Compound  Symmetry  Theory  Centroid of the r2SCAN+U phonon DOS [1/cm]  E_ZPE (r²SCAN+U) [meV/atom]  Highest lattice vibrational frequency from r2SCAN with a Hubbard U correction [1/cm]
Cr1 O2  Pbcn  r2SCAN+U, harmonic  412  76.7  649